Relaxed structures from a DFT study of these cases:
- tetrakis(ethylmethylamido)hafnium adsorbed on Si(100)-(2×1), with one NH2 and one H on each dimer, and every NH2 on the same side of the row
- the reaction N-H* + Hf(NEtMe)4 → N-Hf(NEtMe)3* + HNEtMe (Hf(NEtMe)4 = tetrakis(ethylmethylamido)hafnium) on Si(100)-(2×1), with one NH2 and one H on each dimer, and every NH2 on the same side of the row
- the reaction Si-H* + Hf(NEtMe)4 → Si-Hf(NEtMe)3* + HNEtMe (Hf(NEtMe)4 = tetrakis(ethylmethylamido)hafnium) on Si(100)-(2×1), with one NH2 and one H on each dimer, and every NH2 on the same side of the row

They can include metastable forms and reference structures, such as a clean host or a free molecule. Learned potentials proposed many of the starting structures, and made any amorphous part.

A slab (C12H60HfN8Si56), relaxed in r2SCAN+rVV10 with the first 32 atoms held:
137
Lattice="10.8715 0 0 0 10.8715 0 0 0 35" pbc="T T F"
H 0.806 0.806 6.006
H 6.239 0.804 6
H 1.912 1.912 6.006
H 7.35 1.914 6
H 3.524 3.524 6.006
H 8.957 3.522 6
H 4.63 4.63 6.006
H 10.068 4.632 6
H 0.804 6.239 6
H 6.242 6.242 6.006
H 7.348 7.348 6.006
H 1.914 7.35 6
H 3.522 8.957 6
H 8.959 8.959 6.006
H 4.632 10.068 6
H 10.066 10.066 6.006
Si 0 0 6.928
Si 5.436 0 6.928
Si 2.718 2.718 6.928
Si 8.154 2.718 6.928
Si 0 5.436 6.928
Si 5.436 5.436 6.928
Si 2.718 8.154 6.928
Si 8.154 8.154 6.928
Si 4.077 1.359 8.287
Si 9.513 1.359 8.287
Si 1.359 4.077 8.287
Si 6.795 4.077 8.287
Si 4.077 6.795 8.287
Si 9.513 6.795 8.287
Si 1.359 9.513 8.287
Si 6.795 9.513 8.287
Si 8.13 0.026 9.643
Si 5.461 2.698 9.644
Si 10.848 2.741 9.64
Si 8.169 5.415 9.647
Si 2.697 5.46 9.644
Si 0.026 8.134 9.644
Si 5.412 8.177 9.644
Si 2.742 10.841 9.644
Si 1.356 1.353 10.909
Si 4.085 4.085 10.921
Si 6.782 6.794 10.928
Si 9.513 9.518 10.916
Si 6.793 1.359 11.084
Si 9.51 4.074 11.078
Si 1.369 6.802 11.082
Si 4.077 9.505 11.089
Si 10.87 0.005 12.238
Si 2.732 2.701 12.211
Si 8.158 8.152 12.225
Si 5.422 5.445 12.267
Si 8.156 2.714 12.485
Si 0.011 5.432 12.461
Si 2.732 8.142 12.505
Si 5.443 10.86 12.482
Si 9.596 1.294 13.74
Si 4.005 1.425 13.717
Si 1.458 3.998 13.679
Si 6.726 4.154 13.728
Si 9.449 6.863 13.699
Si 6.891 9.44 13.723
Si 1.29 9.592 13.718
Si 4.163 6.727 13.801
Si 2.205 0.515 14.94
Si 4.938 3.209 14.938
Si 7.671 5.945 14.937
Si 10.366 8.656 14.912
Si 0.523 2.252 14.956
Si 3.203 4.914 14.99
Si 5.975 7.688 15.014
Si 8.674 10.379 14.976
H 2.584 0.13 16.335
H 5.375 2.768 16.297
H 8.141 5.528 16.295
H 10.764 8.258 16.295
N 0.249 2.838 16.579
N 2.584 5.282 16.627
H 2.061 6.159 16.631
N 5.684 8.284 16.618
N 8.369 10.845 16.621
H 10.407 3.551 16.683
H 5.315 9.224 16.679
H 7.94 0.875 16.781
H 1.904 4.548 16.865
H 5.247 5.189 17.155
H 7.937 10.152 17.221
H 0.132 2.15 17.312
H 5.218 7.693 17.304
H 2.84 2.211 17.683
H 3.175 8.857 17.703
H 6.606 6.099 17.817
H 4.06 3.46 17.934
H 10.31 6.982 17.984
C 5.768 5.443 18.084
H 0.74 8.955 18.157
C 3.333 2.831 18.453
H 6.21 4.512 18.471
H 0.028 5.473 18.69
C 2.809 9.089 18.706
C 0.038 6.562 18.805
N 1.401 7.066 18.793
H 2.799 10.175 18.825
C 1.421 8.512 18.902
N 4.871 6.103 19.017
H 3.91 2.148 19.098
N 2.385 3.624 19.207
Hf 2.852 5.643 19.224
H 1.21 1.906 19.403
H 3.52 8.678 19.429
H 6.13 7.726 19.497
H 10.379 6.796 19.743
H 10.506 3.73 19.906
H 1.025 8.83 19.884
C 1.564 2.751 20.022
C 5.625 6.883 20
H 7.49 5.754 20.12
C 0.364 3.427 20.659
H 4.916 7.313 20.711
H 2.18 2.284 20.812
C 6.68 6.09 20.77
H 0.668 4.316 21.215
H 6.239 5.211 21.244
N 2.679 5.917 21.24
H 10.738 2.742 21.348
H 1.062 7.215 21.351
H 3.991 4.294 21.488
H 7.124 6.714 21.549
H 3.042 8.618 21.864
C 1.841 6.82 22.006
C 3.45 5.029 22.092
C 2.594 7.99 22.638
H 4.196 5.558 22.702
H 2.797 4.472 22.782
H 1.326 6.257 22.803
H 1.917 8.612 23.229
H 3.391 7.647 23.299

A slab (C12H60HfN8Si56), relaxed in r2SCAN+rVV10 with the first 32 atoms held:
137
Lattice="10.8715 0 0 0 10.8715 0 0 0 35" pbc="T T F"
H 0.806 0.806 6.006
H 6.239 0.804 6
H 1.912 1.912 6.006
H 7.35 1.914 6
H 3.524 3.524 6.006
H 8.957 3.522 6
H 4.63 4.63 6.006
H 10.068 4.632 6
H 0.804 6.239 6
H 6.242 6.242 6.006
H 7.348 7.348 6.006
H 1.914 7.35 6
H 3.522 8.957 6
H 8.959 8.959 6.006
H 4.632 10.068 6
H 10.066 10.066 6.006
Si 0 0 6.928
Si 5.436 0 6.928
Si 2.718 2.718 6.928
Si 8.154 2.718 6.928
Si 0 5.436 6.928
Si 5.436 5.436 6.928
Si 2.718 8.154 6.928
Si 8.154 8.154 6.928
Si 4.077 1.359 8.287
Si 9.513 1.359 8.287
Si 1.359 4.077 8.287
Si 6.795 4.077 8.287
Si 4.077 6.795 8.287
Si 9.513 6.795 8.287
Si 1.359 9.513 8.287
Si 6.795 9.513 8.287
Si 8.132 0.022 9.646
Si 5.458 2.694 9.642
Si 10.849 2.741 9.644
Si 8.178 5.414 9.643
Si 2.693 5.461 9.643
Si 0.021 8.132 9.643
Si 5.414 8.177 9.644
Si 2.741 10.85 9.643
Si 1.36 1.36 10.92
Si 4.077 4.078 10.913
Si 6.8 6.797 10.919
Si 9.512 9.51 10.924
Si 6.793 1.358 11.081
Si 9.513 4.078 11.082
Si 1.355 6.797 11.083
Si 4.078 9.514 11.082
Si 2.723 2.719 12.234
Si 5.441 5.433 12.226
Si 8.158 8.148 12.249
Si 0.006 10.867 12.237
Si 8.158 2.71 12.477
Si 0.003 5.433 12.484
Si 2.723 8.151 12.478
Si 5.443 10.864 12.484
Si 9.602 1.291 13.723
Si 4.007 1.431 13.72
Si 1.453 4.017 13.725
Si 6.724 4.147 13.714
Si 4.172 6.732 13.713
Si 9.442 6.859 13.741
Si 6.886 9.446 13.74
Si 1.293 9.582 13.728
Si 2.207 0.517 14.933
Si 4.93 3.226 14.932
Si 7.633 5.935 14.944
Si 10.371 8.658 14.947
Si 0.515 2.243 14.958
Si 3.249 4.96 14.957
Si 5.946 7.671 14.976
Si 8.682 10.387 14.975
H 2.599 0.158 16.332
H 5.31 2.851 16.333
H 7.992 5.517 16.335
H 10.764 8.288 16.345
N 8.389 0.018 16.62
N 0.185 2.752 16.593
N 2.966 5.477 16.599
N 5.598 8.167 16.612
H 7.836 0.858 16.738
H 10.549 3.625 16.68
H 2.392 6.307 16.703
H 5.113 9.05 16.709
H 10.616 2.062 17.19
H 2.611 4.768 17.229
H 5.134 7.476 17.192
H 8.041 10.174 17.249
H 10.351 6.01 17.416
H 8.622 7.806 17.516
H 2.492 8.572 17.578
H 1.123 9.508 18.178
C 2.136 9.165 18.439
C 10.241 5.907 18.512
H 2.758 10.068 18.495
H 0.863 4.351 18.62
C 8.614 7.658 18.608
H 9.405 5.2 18.658
H 9.572 1.006 18.772
H 7.806 6.94 18.815
H 1.492 5.972 18.949
C 0.638 5.307 19.098
H 3.66 7.072 19.139
N 9.892 7.187 19.102
H 8.345 8.61 19.073
H 4.784 9.298 19.338
H 10.371 2.411 19.524
C 9.87 1.46 19.722
N 2.122 8.399 19.67
H 0.874 0.431 19.945
C 3.383 7.75 19.968
H 0.536 5.128 20.171
C 4.545 8.708 20.224
H 8.963 1.68 20.289
Hf 0.224 8.227 20.396
C 10.798 0.52 20.486
H 5.444 8.15 20.495
N 10.259 10.06 20.687
H 3.237 7.112 20.846
H 8.179 10.472 20.942
H 4.305 9.398 21.036
H 0.168 0.979 21.462
H 9.655 5.719 21.507
C 9.039 10.046 21.476
H 8.769 9.017 21.743
N 0.145 7.182 22.16
C 10.19 6.018 22.41
H 9.156 10.605 22.418
H 2.417 8.724 22.47
H 10.786 5.158 22.754
H 1.005 9.718 22.86
H 9.44 6.218 23.19
C 1.62 8.88 23.202
C 0.784 7.625 23.386
H 1.423 6.819 23.785
H 2.088 9.173 24.143
H 0.021 7.811 24.16

A slab (C12H60HfN8Si56), relaxed in r2SCAN+rVV10 with the first 32 atoms held:
137
Lattice="10.8715 0 0 0 10.8715 0 0 0 35" pbc="T T F"
H 0.806 0.806 6.006
H 6.239 0.804 6
H 1.912 1.912 6.006
H 7.35 1.914 6
H 3.524 3.524 6.006
H 8.957 3.522 6
H 4.63 4.63 6.006
H 10.068 4.632 6
H 0.804 6.239 6
H 6.242 6.242 6.006
H 7.348 7.348 6.006
H 1.914 7.35 6
H 3.522 8.957 6
H 8.959 8.959 6.006
H 4.632 10.068 6
H 10.066 10.066 6.006
Si 0 0 6.928
Si 5.436 0 6.928
Si 2.718 2.718 6.928
Si 8.154 2.718 6.928
Si 0 5.436 6.928
Si 5.436 5.436 6.928
Si 2.718 8.154 6.928
Si 8.154 8.154 6.928
Si 4.077 1.359 8.287
Si 9.513 1.359 8.287
Si 1.359 4.077 8.287
Si 6.795 4.077 8.287
Si 4.077 6.795 8.287
Si 9.513 6.795 8.287
Si 1.359 9.513 8.287
Si 6.795 9.513 8.287
Si 8.132 0.025 9.643
Si 5.458 2.698 9.643
Si 10.849 2.741 9.642
Si 8.175 5.414 9.645
Si 2.696 5.461 9.645
Si 0.026 8.131 9.644
Si 5.41 8.176 9.643
Si 2.739 10.847 9.645
Si 1.357 1.36 10.919
Si 4.08 4.082 10.922
Si 6.788 6.794 10.92
Si 9.517 9.516 10.916
Si 6.793 1.36 11.079
Si 9.518 4.08 11.08
Si 1.364 6.799 11.086
Si 4.07 9.503 11.084
Si 2.721 2.718 12.231
Si 8.156 8.154 12.223
Si 0.007 10.869 12.241
Si 5.435 5.438 12.252
Si 8.163 2.715 12.471
Si 0.015 5.432 12.481
Si 2.726 8.14 12.504
Si 5.437 10.859 12.468
Si 9.601 1.3 13.722
Si 4.002 1.419 13.706
Si 1.465 4.016 13.732
Si 6.737 4.146 13.72
Si 9.443 6.868 13.706
Si 6.88 9.445 13.71
Si 1.289 9.584 13.739
Si 4.172 6.722 13.769
Si 2.208 0.517 14.944
Si 4.951 3.192 14.918
Si 7.66 5.944 14.933
Si 10.333 8.676 14.919
Si 0.515 2.247 14.964
Si 3.26 4.923 15.003
Si 5.974 7.678 14.986
Si 8.652 10.403 14.954
H 2.609 0.153 16.341
H 5.368 2.746 16.284
H 8.088 5.564 16.316
H 10.664 8.305 16.327
N 8.334 0.013 16.599
N 0.196 2.776 16.593
N 5.705 8.218 16.611
H 7.874 0.906 16.724
H 10.559 3.646 16.697
N 2.884 5.353 16.672
H 5.192 9.084 16.716
H 2.44 6.261 16.782
H 2.269 4.675 17.12
H 10.685 2.092 17.234
H 7.874 10.191 17.177
H 5.399 7.549 17.32
H 1.758 8.562 17.324
H 5.944 4.58 17.631
H 0.103 6.752 17.882
H 4.062 3.33 17.989
H 2.527 2.475 18.059
H 3.258 8.613 18.229
C 2.174 8.492 18.344
H 7.461 4.137 18.417
H 7.234 6.602 18.396
C 6.483 4.593 18.582
C 3.321 2.921 18.676
H 1.931 10.607 18.726
C 0.522 6.788 18.901
N 1.92 7.173 18.903
C 6.619 6.011 19.095
H 3.806 2.102 19.232
H 6.042 8.645 19.217
H 0.546 9.641 19.231
C 1.636 9.655 19.174
H 5.935 3.969 19.295
H 0.409 5.792 19.339
N 5.328 6.644 19.288
H 0.846 1.92 19.439
H 0.083 3.51 19.521
H 10.76 7.471 19.484
N 2.826 3.949 19.573
Hf 3.397 5.937 19.583
C 5.496 7.963 19.886
H 7.176 6.007 20.049
C 0.66 2.776 20.089
H 4.529 8.425 20.113
H 2.033 9.614 20.191
C 1.961 3.388 20.604
H 6.054 7.909 20.833
H 0.05 2.43 20.926
H 2.508 2.61 21.165
H 1.725 4.176 21.325
N 3.231 6.324 21.573
H 1.37 7.274 21.562
H 5.217 5.757 21.845
C 2.111 6.911 22.275
C 4.332 5.972 22.457
H 3.89 3.875 22.771
H 1.605 6.204 22.949
H 2.431 7.766 22.892
H 4.595 6.844 23.08
C 4.066 4.773 23.365
H 4.923 4.591 24.018
H 3.195 4.936 24.002

A slab (C12H60HfN8Si56), relaxed in r2SCAN+rVV10 with the first 32 atoms held:
137
Lattice="10.8715 0 0 0 10.8715 0 0 0 35" pbc="T T F"
H 0.806 0.806 6.006
H 6.239 0.804 6
H 1.912 1.912 6.006
H 7.35 1.914 6
H 3.524 3.524 6.006
H 8.957 3.522 6
H 4.63 4.63 6.006
H 10.068 4.632 6
H 0.804 6.239 6
H 6.242 6.242 6.006
H 7.348 7.348 6.006
H 1.914 7.35 6
H 3.522 8.957 6
H 8.959 8.959 6.006
H 4.632 10.068 6
H 10.066 10.066 6.006
Si 0 0 6.928
Si 5.436 0 6.928
Si 2.718 2.718 6.928
Si 8.154 2.718 6.928
Si 0 5.436 6.928
Si 5.436 5.436 6.928
Si 2.718 8.154 6.928
Si 8.154 8.154 6.928
Si 4.077 1.359 8.287
Si 9.513 1.359 8.287
Si 1.359 4.077 8.287
Si 6.795 4.077 8.287
Si 4.077 6.795 8.287
Si 9.513 6.795 8.287
Si 1.359 9.513 8.287
Si 6.795 9.513 8.287
Si 8.129 0.026 9.643
Si 5.455 2.699 9.644
Si 10.851 2.741 9.644
Si 8.178 5.413 9.642
Si 2.696 5.458 9.648
Si 0.026 8.129 9.642
Si 5.41 8.176 9.641
Si 2.738 10.85 9.645
Si 1.362 1.364 10.924
Si 4.077 4.079 10.93
Si 6.791 6.792 10.913
Si 9.515 9.514 10.91
Si 6.79 1.364 11.079
Si 9.521 4.082 11.08
Si 1.359 6.794 11.087
Si 4.067 9.504 11.08
Si 5.443 5.437 12.246
Si 8.157 8.151 12.217
Si 0.004 10.867 12.232
Si 2.719 2.719 12.254
Si 8.164 2.721 12.47
Si 0.012 5.43 12.493
Si 2.721 8.14 12.495
Si 5.431 10.861 12.464
Si 9.599 1.298 13.71
Si 4.004 1.408 13.723
Si 6.742 4.151 13.725
Si 4.171 6.722 13.75
Si 9.435 6.871 13.713
Si 6.877 9.445 13.695
Si 1.281 9.58 13.729
Si 1.459 4.019 13.761
Si 2.195 0.506 14.944
Si 4.961 3.188 14.92
Si 7.647 5.96 14.944
Si 10.325 8.684 14.918
Si 8.642 10.407 14.942
Si 0.498 2.239 14.972
Si 3.29 4.918 14.993
Si 5.955 7.695 14.975
H 2.576 0.103 16.333
H 5.353 2.812 16.318
H 8.071 5.586 16.331
H 10.649 8.327 16.329
N 8.312 0.023 16.586
N 0.122 2.738 16.599
N 5.65 8.296 16.574
H 5.137 9.168 16.617
H 7.824 0.904 16.693
H 10.563 3.648 16.706
N 3.089 5.35 16.671
H 2.674 6.252 16.869
H 2.081 8.4 16.996
H 10.51 2.064 17.18
H 7.849 10.195 17.157
H 2.631 4.664 17.266
H 5.309 7.67 17.305
H 0.541 6.532 17.468
H 2.438 2.455 17.782
H 6.183 4.964 17.985
H 3.809 1.378 18.092
C 2.178 8.523 18.088
H 3.169 8.94 18.278
H 1.444 9.284 18.382
H 4.563 3.619 18.547
H 7.184 7.217 18.514
C 3.101 2.066 18.56
C 0.709 6.642 18.554
H 7.762 4.832 18.761
N 2.008 7.267 18.793
H 10.301 8.396 18.777
C 6.73 5.153 18.914
H 9.466 6.855 18.902
H 0.74 5.623 18.959
C 10.39 7.377 19.159
H 5.758 9.158 19.172
H 2.487 1.487 19.253
C 3.864 3.183 19.265
C 6.673 6.619 19.286
N 5.317 7.1 19.462
H 6.301 4.531 19.704
N 3.041 4.252 19.81
Hf 3.459 6.267 19.817
C 5.336 8.48 19.93
H 4.478 2.729 20.066
H 1.233 3.198 20.204
H 7.246 6.782 20.216
H 10.469 7.421 20.247
H 4.328 8.839 20.167
C 2.022 3.758 20.722
H 5.935 8.588 20.847
H 1.546 4.591 21.247
H 1.568 8.273 21.27
H 2.45 3.09 21.487
N 3.031 6.844 21.732
H 4.534 4.517 21.957
H 5.635 5.91 21.951
C 2.056 7.834 22.14
C 4.877 5.381 22.535
H 2.527 8.648 22.715
H 1.276 7.401 22.786
C 3.722 6.305 22.891
H 5.355 5.003 23.44
H 3.01 5.763 23.537
H 4.11 7.135 23.505

A slab (C12H60HfN8Si56), relaxed in r2SCAN+rVV10 with the first 32 atoms held:
137
Lattice="10.8715 0 0 0 10.8715 0 0 0 35" pbc="T T F"
H 0.806 0.806 6.006
H 6.239 0.804 6
H 1.912 1.912 6.006
H 7.35 1.914 6
H 3.524 3.524 6.006
H 8.957 3.522 6
H 4.63 4.63 6.006
H 10.068 4.632 6
H 0.804 6.239 6
H 6.242 6.242 6.006
H 7.348 7.348 6.006
H 1.914 7.35 6
H 3.522 8.957 6
H 8.959 8.959 6.006
H 4.632 10.068 6
H 10.066 10.066 6.006
Si 0 0 6.928
Si 5.436 0 6.928
Si 2.718 2.718 6.928
Si 8.154 2.718 6.928
Si 0 5.436 6.928
Si 5.436 5.436 6.928
Si 2.718 8.154 6.928
Si 8.154 8.154 6.928
Si 4.077 1.359 8.287
Si 9.513 1.359 8.287
Si 1.359 4.077 8.287
Si 6.795 4.077 8.287
Si 4.077 6.795 8.287
Si 9.513 6.795 8.287
Si 1.359 9.513 8.287
Si 6.795 9.513 8.287
Si 8.132 0.025 9.644
Si 5.462 2.701 9.642
Si 10.844 2.741 9.643
Si 8.168 5.413 9.647
Si 2.697 5.461 9.644
Si 0.029 8.133 9.641
Si 5.413 8.174 9.647
Si 2.739 10.842 9.643
Si 1.349 1.348 10.911
Si 4.088 4.089 10.919
Si 6.782 6.787 10.933
Si 9.522 9.517 10.913
Si 6.799 1.367 11.079
Si 9.505 4.076 11.083
Si 1.366 6.801 11.082
Si 4.073 9.504 11.086
Si 2.732 2.701 12.195
Si 8.178 8.139 12.215
Si 10.868 0 12.252
Si 5.422 5.441 12.281
Si 8.151 2.72 12.495
Si 0.005 5.435 12.464
Si 2.727 8.141 12.503
Si 5.444 10.868 12.463
Si 9.586 1.296 13.749
Si 4.013 1.434 13.697
Si 1.458 3.998 13.662
Si 9.451 6.862 13.721
Si 6.893 9.434 13.673
Si 1.287 9.577 13.732
Si 6.721 4.151 13.757
Si 4.156 6.736 13.804
Si 2.223 0.513 14.912
Si 0.544 2.234 14.933
Si 10.348 8.674 14.932
Si 4.92 3.206 14.954
Si 3.204 4.906 14.972
Si 7.656 5.956 14.953
Si 5.98 7.708 14.984
Si 8.622 10.386 14.958
H 2.589 0.192 16.328
H 5.284 2.744 16.318
H 8.083 5.596 16.342
H 10.715 8.296 16.335
H 1.796 5.962 16.458
N 8.028 10.862 16.516
N 0.345 2.742 16.591
N 2.511 5.249 16.602
N 5.734 8.359 16.568
H 5.447 9.331 16.571
H 10.483 3.401 16.821
H 1.957 4.418 16.852
H 8.591 0.602 17.089
H 2.237 7.79 17.137
H 7.601 10.137 17.08
H 5.14 7.844 17.232
H 0.407 2.045 17.319
H 3.227 9.208 17.404
H 6.496 4.065 17.615
H 10.414 5.253 17.903
H 0.562 6.688 17.938
C 2.748 8.36 17.916
H 2.801 2.219 18.101
H 5.997 5.665 18.171
H 5.295 2.153 18.261
C 6.013 4.605 18.444
C 0.154 5.891 18.564
N 3.728 7.557 18.632
H 1.974 8.79 18.574
N 4.675 4.107 18.696
C 4.697 2.696 19.013
Hf 3.23 5.543 19.019
H 4.668 9.385 19.027
C 3.303 2.1 19.066
H 6.47 7.717 19.221
H 3.338 1.035 19.307
H 6.674 4.503 19.322
N 1.193 5.181 19.283
H 10.322 6.378 19.257
H 9.797 3.54 19.351
H 0.352 2.492 19.459
C 4.457 8.437 19.552
H 2.694 2.595 19.827
H 5.213 2.523 19.975
C 10.629 3.238 19.991
C 5.776 7.873 20.05
C 0.626 4.429 20.394
H 3.822 8.714 20.409
H 5.628 6.925 20.568
H 6.237 8.573 20.75
H 10.203 2.761 20.877
H 1.444 4.077 21.028
H 0.014 5.103 21.018
N 3.582 5.57 21.042
H 5.333 4.457 21.152
H 2.068 7.014 21.249
C 4.574 4.859 21.827
C 2.776 6.453 21.866
H 3.56 2.955 22.027
H 3.404 7.181 22.403
H 5.093 5.566 22.497
H 2.185 5.916 22.621
C 4.011 3.715 22.669
H 4.803 3.24 23.253
H 3.249 4.064 23.368

A slab (H28N4Si56), relaxed in r2SCAN+rVV10 with the first 32 atoms held:
88
Lattice="10.8715 0 0 0 10.8715 0 0 0 35" pbc="T T F"
H 0.806 0.806 6.006
H 6.239 0.804 6
H 1.912 1.912 6.006
H 7.35 1.914 6
H 3.524 3.524 6.006
H 8.957 3.522 6
H 4.63 4.63 6.006
H 10.068 4.632 6
H 0.804 6.239 6
H 6.242 6.242 6.006
H 7.348 7.348 6.006
H 1.914 7.35 6
H 3.522 8.957 6
H 8.959 8.959 6.006
H 4.632 10.068 6
H 10.066 10.066 6.006
Si 0 0 6.928
Si 5.436 0 6.928
Si 2.718 2.718 6.928
Si 8.154 2.718 6.928
Si 0 5.436 6.928
Si 5.436 5.436 6.928
Si 2.718 8.154 6.928
Si 8.154 8.154 6.928
Si 4.077 1.359 8.287
Si 9.513 1.359 8.287
Si 1.359 4.077 8.287
Si 6.795 4.077 8.287
Si 4.077 6.795 8.287
Si 9.513 6.795 8.287
Si 1.359 9.513 8.287
Si 6.795 9.513 8.287
Si 8.132 0.024 9.643
Si 5.458 2.699 9.644
Si 10.848 2.741 9.644
Si 8.173 5.415 9.644
Si 2.695 5.459 9.644
Si 0.025 8.132 9.643
Si 5.413 8.177 9.645
Si 2.741 10.846 9.642
Si 1.36 1.357 10.916
Si 4.08 4.082 10.923
Si 6.791 6.793 10.924
Si 9.515 9.514 10.917
Si 6.794 1.361 11.079
Si 9.51 4.08 11.081
Si 1.362 6.797 11.082
Si 4.073 9.509 11.084
Si 2.728 2.709 12.23
Si 8.162 8.149 12.233
Si 0.008 10.866 12.237
Si 5.431 5.442 12.253
Si 8.155 2.717 12.48
Si 0.003 5.437 12.477
Si 2.726 8.141 12.49
Si 5.442 10.865 12.473
Si 9.595 1.288 13.719
Si 4.007 1.419 13.721
Si 1.434 3.995 13.706
Si 6.725 4.15 13.73
Si 9.445 6.867 13.729
Si 6.885 9.446 13.713
Si 1.292 9.58 13.726
Si 4.153 6.722 13.763
Si 2.201 0.515 14.929
Si 4.929 3.217 14.934
Si 7.651 5.943 14.944
Si 10.36 8.668 14.941
Si 0.488 2.24 14.96
Si 3.204 4.905 14.967
Si 5.969 7.673 14.967
Si 8.663 10.392 14.963
H 2.585 0.138 16.329
H 5.299 2.847 16.341
H 8.017 5.576 16.349
H 10.738 8.289 16.341
N 10.852 2.792 16.521
N 8.332 0.045 16.595
N 2.675 5.137 16.619
N 5.729 8.203 16.616
H 7.829 0.921 16.673
H 1.947 5.824 16.774
H 5.101 8.985 16.751
H 0.654 3.34 17.041
H 10.385 2.125 17.123
H 7.881 10.229 17.187
H 3.392 5.248 17.323
H 5.531 7.496 17.31

A slab (H28N4Si56), relaxed in r2SCAN+rVV10 with the first 32 atoms held:
88
Lattice="10.8715 0 0 0 10.8715 0 0 0 35" pbc="T T F"
H 0.806 0.806 6.006
H 6.239 0.804 6
H 1.912 1.912 6.006
H 7.35 1.914 6
H 3.524 3.524 6.006
H 8.957 3.522 6
H 4.63 4.63 6.006
H 10.068 4.632 6
H 0.804 6.239 6
H 6.242 6.242 6.006
H 7.348 7.348 6.006
H 1.914 7.35 6
H 3.522 8.957 6
H 8.959 8.959 6.006
H 4.632 10.068 6
H 10.066 10.066 6.006
Si 0 0 6.928
Si 5.436 0 6.928
Si 2.718 2.718 6.928
Si 8.154 2.718 6.928
Si 0 5.436 6.928
Si 5.436 5.436 6.928
Si 2.718 8.154 6.928
Si 8.154 8.154 6.928
Si 4.077 1.359 8.287
Si 9.513 1.359 8.287
Si 1.359 4.077 8.287
Si 6.795 4.077 8.287
Si 4.077 6.795 8.287
Si 9.513 6.795 8.287
Si 1.359 9.513 8.287
Si 6.795 9.513 8.287
Si 8.132 0.024 9.645
Si 5.461 2.698 9.644
Si 10.848 2.741 9.643
Si 8.173 5.412 9.643
Si 2.696 5.46 9.645
Si 0.025 8.134 9.644
Si 5.412 8.177 9.644
Si 2.737 10.848 9.642
Si 1.353 1.354 10.92
Si 4.081 4.081 10.921
Si 6.789 6.79 10.921
Si 9.517 9.516 10.921
Si 6.798 1.362 11.083
Si 9.509 4.076 11.079
Si 1.363 6.799 11.083
Si 4.073 9.512 11.079
Si 2.731 2.702 12.223
Si 8.167 8.138 12.225
Si 10.869 0.002 12.253
Si 5.434 5.438 12.254
Si 8.162 2.715 12.488
Si 0.002 5.432 12.469
Si 2.726 8.152 12.489
Si 5.437 10.867 12.471
Si 4.019 1.433 13.725
Si 1.442 3.997 13.689
Si 6.723 4.142 13.731
Si 9.456 6.867 13.725
Si 6.878 9.432 13.692
Si 1.286 9.579 13.731
Si 9.59 1.293 13.754
Si 4.155 6.731 13.755
Si 2.22 0.506 14.93
Si 4.918 3.238 14.939
Si 7.658 5.939 14.931
Si 10.354 8.673 14.94
Si 0.537 2.232 14.963
Si 3.185 4.945 14.952
Si 5.974 7.666 14.966
Si 8.621 10.379 14.955
H 2.585 0.144 16.339
H 5.286 2.864 16.341
H 8.021 5.579 16.342
H 10.723 8.297 16.341
N 2.554 5.402 16.501
N 7.997 10.842 16.505
N 0.296 2.746 16.621
N 5.741 8.179 16.625
H 10.425 3.413 16.791
H 5.025 8.874 16.794
H 1.996 4.703 16.976
H 7.449 10.142 16.99
H 8.587 0.476 17.149
H 3.14 5.903 17.152
H 0.266 2.023 17.327
H 5.685 7.457 17.331
